Computed values

[r²SCAN] Pt3Si in Pm-3m: bulk modulus = 253 GPa
[r²SCAN] Fe3CoB4 in Pm: net magnetic moment = 0.0 μB per atom